First-principles data

formula & space group & method & result \\
\hline
HfTi$_2$In & P4/mmm, no. 123 & r²SCAN & net magnetization 0.00 μB per atom \\
P4mm PbTiO3(100) on F-43m GaAs(110) & - & r2SCAN+rVV10 & work of separation 0.655 J/m2; closest atomic contact across the interface 1.95 Å; interfacial dipole energy -0.270 eV \\